compound; system; theory; remark; result
a-HfO2 (6.7 OH/nm²); "reaction [C6H4FN]H* + Hf(NMe2)4 → [C6H4FN]Hf(NMe2)3* + HNMe2 (Hf(NMe2)4 = tetrakis(dimethylamido)hafnium) at a full inhibitor layer of FC6H4NH2 (bound by FC6H4NH2 + OH* → C6H5NF* + H2O; 3.3 per nm²), 1.19 nm² cell, gas at 10 Pa"; transition-state theory on optB88-vdW//r2SCAN+rVV10; "not checked against measurements; an unconfirmed saddle; one patch of a glass that a learned potential made; other bonds change too; with estimated vibrations"; log10(k/s⁻¹) from the adsorbed state at 250 °C 1.8
TiN(111), with a full layer of NH in the places of the next N versus amorphous SiO2 with 4.1 OH per nm²; initial uptake of tetrakis(ethylmethylamido)hafnium with no inhibitor, precursor at 10 Pa; transition-state theory on r2SCAN+rVV10 (no better than guessing on published processes); "this method missed its lab check on sticking probabilities; first steps on ideal surfaces, not a film's selectivity; one patch of a glass that a learned potential made; the slab has a lower form; this approach missed its lab check on selectivity; uptake on NH-covered TiN is rough; uptake on SiO2 may be too high"; "common logarithm of the uptake-rate ratio NH-covered TiN/SiO2 at 150 °C -13.5; common logarithm of the uptake-rate ratio NH-covered TiN/SiO2 at 250 °C -13.1; common logarithm of the uptake-rate ratio NH-covered TiN/SiO2 at 350 °C -12.7"
pristine TiN(100); "reaction C4H7O2* → C4H7O* + O* at a full inhibitor layer of butanoic acid (bound by nPrCOOH → C4H7O2* + ½ H2; 5.6 per nm²), 1.78 nm² cell"; r2SCAN+rVV10; "this method missed its lab check on layers' densities and losses; the products may lie far above their lowest places"; energy of reaction to the adsorbed products 2.12 eV
wurtzite CoO(0001) with 5.7 bridging OH per nm² (a model of native cobalt oxide); "reaction O-H* + Hf(NMe2)4 → O-Hf(NMe2)3* + HNMe2 (Hf(NMe2)4 = tetrakis(dimethylamido)hafnium) at a full inhibitor layer of bis(dimethylamino)dimethylsilane (bound by SiMe2(NMe2)2 + H* → SiC4H12N* + C2H7N; 2.8 per nm²), less one molecule per cell,, 1.40 nm² cell, gas at 10 Pa"; transition-state theory on rev-vdW-DF2//r2SCAN+rVV10; "not checked against measurements; from a constrained structure, not a true saddle; this method nearly closes the oxide's gap; with estimated vibrations"; "log₁₀ of the net reaction rate per surface site (s⁻¹) at 150 °C, side reactions ignored -5.9; log₁₀ of the net reaction rate per surface site (s⁻¹) at 250 °C, side reactions ignored -5.8; log₁₀ of the net reaction rate per surface site (s⁻¹) at 350 °C, side reactions ignored -5.7"
bare Cu(111); "reaction TiBr4 → TiBr3* + Br* at a full inhibitor layer of aniline (bound by aniline → C6H6N* + ½ H2; 5.4 per nm²), 1.48 nm² cell, gas at 10 Pa"; transition-state theory on rev-vdW-DF2//r2SCAN+rVV10; "not checked against measurements; a surface atom is drawn up, over an unknown barrier; from a constrained structure, not a true saddle; the inhibitors move aside, over an unknown barrier; the top may be a constrained point on the way into the layer; the top of the way in, as none of the reaction's own was located; with estimated vibrations"; "Arrhenius activation energy of the reaction from the adsorbed state at 400 °C 3.02 eV; log10(k/s⁻¹) from the adsorbed state at 400 °C -9.5; log10 of the forward turnover frequency in s⁻¹ at 400 °C, neglecting the reverse reaction -20.4"
Ru(0001) with a (2×2) overlayer of 0.25 ML O in hcp hollow sites; "HfCl4 adsorbed on a full inhibitor layer of aniline (bound by aniline → C6H6N* + ½ H2; 4.0 per nm²), 1.76 nm² cell"; r2SCAN+rVV10; -; "nearest-neighbour distance from the molecule's Hf to inhibitor C 3.19 Å; precursor Hf height above the top non-hydrogen atom of the undisturbed layer 1.9 Å; net charge of the adsorbed molecule by Bader charge analysis -0.03 e"
Cu2O(100) with bridging OH at an areal density of 5.6/nm², standing in for copper's native oxide; reaction O-H* + MoO2(acac)2 → O-MoO(OH)(acac)2* (MoO2(acac)2 = bis(acetylacetonato)dioxomolybdenum), 1.43 nm² cell; r2SCAN+rVV10; not checked against measurements; reaction energy with the products still adsorbed and the surface annealed, referenced to the separated reactants -1.53 eV
Ru(0001) surface covered by disordered RuO2 with 3.8 OH/nm² (Ru native-oxide model); "reaction C4H9S* + H2 → BuSH + H* at a full inhibitor layer of butanethiol (bound by BuSH + OH* → C4H9S* + H2O; 3.8 per nm²), 1.57 nm² cell"; r2SCAN+rVV10; "this method missed its lab check on layers' densities and losses; one patch of a glass that a learned potential made"; E(separated products) − E(separated reactants), with the surface annealed 1.27 eV
bare c-TaN(100) (distorted); reaction MoOCl4 → MoOCl3* + Cl*, 1.54 nm² cell; r2SCAN+rVV10; "not checked against measurements; a structure isn't fully relaxed; other bonds change too; the ideal slab's distortion is peculiar to this cell"; reaction energy with the products still adsorbed and the surface annealed, referenced to the separated reactants -8.28 eV
β-phase Si3N4 (0001) facet with areal densities [Cl] = 6.0 nm⁻² and [NH] = 6.0 nm⁻²; tetrakis(dimethylamido)hafnium adsorbed, 1.50 nm² cell, gas at 10 Pa; transition-state theory on rev-vdW-DF2//r2SCAN+rVV10; not checked against measurements; log10 of the equilibrium fractional coverage of the molecular (non-dissociated) precursor state at 250 °C, ignoring its reactions -11.1
native oxide of tungsten, modeled as amorphous WO3 with 4.1 OH per nm²; "reaction O-[C5H13O2Si]* + MoO2Cl2 → O-MoO2Cl* + [C5H13O2Si]Cl at a full inhibitor layer of trimethoxy(propyl)silane (bound by Si(nPr)(OMe)3 + H* → SiC5H13O2* + CH4O; 2.0 per nm²), 1.46 nm² cell, gas at 10 Pa"; transition-state theory on rev-vdW-DF2//r2SCAN+rVV10; "not checked against measurements; an unconfirmed saddle; one patch of a glass that a learned potential made; with estimated vibrations"; log10(k/s⁻¹) from the adsorbed state at 400 °C 0.0
hydroxylated (0001) face of hexagonal La2O3 at an areal OH density of 10.0 nm⁻²; reaction Hf(NMe2)4 → Hf(NMe2)3* + NMe2* (Hf(NMe2)4 = tetrakis(dimethylamido)hafnium), 1.20 nm² cell, gas at 10 Pa; transition-state theory on optB88-vdW//r2SCAN+rVV10; "r2SCAN+rVV10 missed its lab check on sticking probabilities; a lower path may exist; includes a rearrangement of the surface; the slab has a lower form; the surface has many forms, and lower ones may exist; with estimated vibrations"; log10(k/s⁻¹) from the adsorbed state at 250 °C 2.1
bare (110) face of tungsten; "reaction Hf(NMe2)4 → C8H23HfN4* + H* (by C-H scission; Hf(NMe2)4 = tetrakis(dimethylamido)hafnium) at a full inhibitor layer of tris(dimethylamino)(methyl)silane (bound by SiMe(NMe2)3 → SiC5H15N2* + C2H6N*; 1.3 per nm²), 1.48 nm² cell, gas at 10 Pa"; transition-state theory on r2SCAN+rVV10; "not checked against measurements; a product has no bond to the surface, and might desorb; an unconfirmed saddle; assumes that the H is carried off; the inhibitors move aside, over an unknown barrier; with estimated vibrations"; "log₁₀ of the net reaction rate per surface site (s⁻¹) at 150 °C, side reactions ignored -15.7; log₁₀ of the net reaction rate per surface site (s⁻¹) at 250 °C, side reactions ignored -14.0; log₁₀ of the net reaction rate per surface site (s⁻¹) at 350 °C, side reactions ignored -12.8"
GaN(0001) with a mixed 3:1 OH:H2O termination, one group on every top Ga atom; Mo(CO)6 adsorbed, 1.05 nm² cell, gas at 10 Pa; transition-state theory on HSE06-D3(BJ)//r2SCAN+rVV10; "not checked against measurements; the polar slab has an unscreened field; the slab has a lower form"; log10 of the equilibrium fractional coverage of the molecular (non-dissociated) precursor state at 250 °C, ignoring its reactions -9.0
bare (0001) face of cobalt; "reaction Ru(tmm)(CO)3 → C7H5O3Ru* + H* (by C-H scission; Ru(tmm)(CO)3 = tricarbonyl(trimethylenemethane)ruthenium) at a full inhibitor layer of butylphosphonic acid (bound by BuPO3H2 → PC4H10O3* + ½ H2; 5.4 per nm²), 1.47 nm² cell, gas at 10 Pa"; transition-state theory on rev-vdW-DF2//r2SCAN+rVV10; "not checked against measurements; from a constrained structure, not a true saddle; the inhibitors move aside, over an unknown barrier; with estimated vibrations"; log10(k/s⁻¹) from the adsorbed state at 250 °C -63.8
OH-terminated wurtzite ZnO(0001) with a bridging hydroxyl density of 5.6 nm⁻²; "reaction HfCl4 → HfCl3* + Cl* at a full inhibitor layer of butanethiol (bound by BuSH + OH* → C4H9S* + H2O; 5.5 per nm²), less one molecule per cell,, 1.44 nm² cell, gas at 10 Pa"; transition-state theory on HSE06-D3(BJ)//r2SCAN+rVV10; "not checked against measurements; from a constrained structure, not a true saddle; the polar slab has an unscreened field; the top may be a constrained point on the way into the layer; the top of the way in, as none of the reaction's own was located; with estimated vibrations"; log10(k/s⁻¹) from the adsorbed state at 250 °C 2.1
hydroxylated m-ZrO2(-111) with 4.5 × 10¹⁴ bridging OH/cm²; "reaction Ru(tmm)(CO)3 → Ru(tmm)(CO)2* + CO (Ru(tmm)(CO)3 = tricarbonyl(trimethylenemethane)ruthenium) at a full inhibitor layer of ethanol (bound by EtOH + OH* → C2H5O* + H2O; 4.5 per nm²), 1.33 nm² cell, gas at 10 Pa"; transition-state theory on ωB97M-V//r2SCAN+rVV10; "not checked against measurements; a higher saddle may lie on the way; from a constrained structure, not a true saddle; other bonds change too; the constraint may raise the top; with estimated vibrations"; "log₁₀ of the net reaction rate per surface site (s⁻¹) at 150 °C, side reactions ignored -31.5; log₁₀ of the net reaction rate per surface site (s⁻¹) at 250 °C, side reactions ignored -25.7; log₁₀ of the net reaction rate per surface site (s⁻¹) at 350 °C, side reactions ignored -21.6"
a-SiO2 (4.1 OH/nm²); "reaction O-H* + MoO2Cl2 → O-MoO2Cl* + HCl at a full inhibitor layer of benzoic acid (bound by PhCOOH + OH* → C7H5O2* + H2O; 3.4 per nm²), 1.45 nm² cell"; r2SCAN+rVV10; "one patch of a glass that a learned potential made; the slab has a lower form"; "TS bond length of the reacting H–Cl pair 1.38 Å; TS bond length of the reacting Mo–O pair 2.03 Å; TS bond length of the reacting O–H pair 1.47 Å; TS bond length of the reacting Mo–Cl pair 2.72 Å"
bare (110) face of molybdenum; "MoO2Cl2 adsorbed on a full inhibitor layer of pinacolborane (bound by HBpin → BC6H12O2* + ½ H2; 2.6 per nm²), less one molecule per cell,, 1.54 nm² cell, gas at 10 Pa"; transition-state theory on r2SCAN+rVV10; "not checked against measurements; with estimated vibrations"; log10 of the equilibrium fractional coverage of the molecular (non-dissociated) precursor state at 400 °C, ignoring its reactions 0.0
amorphous Al2O3 with 7.2 F per nm²; reaction Hf(OtBu)4 → Hf(OtBu)3* + OtBu* (Hf(OtBu)4 = tetrakis(tert-butoxo)hafnium), 2.22 nm² cell, gas at 10 Pa; transition-state theory on ωB97M-V//r2SCAN+rVV10; "r2SCAN+rVV10 missed its lab check on sticking probabilities; a higher saddle may lie on the way; an unconfirmed saddle; includes a rearrangement of the surface; one patch of a glass that a learned potential made; the slab has a lower form; with estimated vibrations"; "Arrhenius activation energy of the reaction from the adsorbed state at 250 °C 0.25 eV; log10(k/s⁻¹) from the adsorbed state at 250 °C 12.3"
H-terminated Ge(100)-(2×1), one H per surface dimer atom; reaction Mo(CO)6 → Mo(CO)5* + CO, 1.28 nm² cell, gas at 10 Pa; transition-state theory on optB88-vdW//r2SCAN+rVV10; r2SCAN+rVV10 missed its lab check on sticking probabilities; "Arrhenius activation energy of the reaction from the adsorbed state at 250 °C 1.29 eV; log10(k/s⁻¹) from the adsorbed state at 250 °C 1.3; log10 k_r (reverse reaction, k_r in s⁻¹) at 250 °C 7.1; log10 of the reactive uptake coefficient at 250 °C -11.2"
pristine TiC(100); "tetrakis(dimethylamido)hafnium adsorbed on a full inhibitor layer of butanethiol (bound by BuSH → C4H9S* + H*; 2.5 per nm²), 1.21 nm² cell"; transition-state theory on optB88-vdW//r2SCAN+rVV10; "not checked against measurements; with estimated vibrations"; "Arrhenius activation energy for molecular desorption (250 °C) 1.08 eV; log10(k_des/s⁻¹) for molecular desorption at 150 °C 6.2; log10(k_des/s⁻¹) for molecular desorption at 250 °C 8.7; log10(k_des/s⁻¹) for molecular desorption at 350 °C 10.3"
amorphous MoO3 with 4.1 OH per nm² (a model of molybdenum's native oxide); "bis(ethylcyclopentadienyl)ruthenium adsorbed on a full inhibitor layer of bis(dimethylamino)dimethylsilane (bound by SiMe2(NMe2)2 + H* → SiC4H12N* + C2H7N; 2.0 per nm²), 1.46 nm² cell, gas at 10 Pa"; transition-state theory on HSE06-D3(BJ)//r2SCAN+rVV10; "not checked against measurements; one patch of a glass that a learned potential made; with estimated vibrations"; log10 of the equilibrium fractional coverage of the molecular (non-dissociated) precursor state at 250 °C, ignoring its reactions -7.4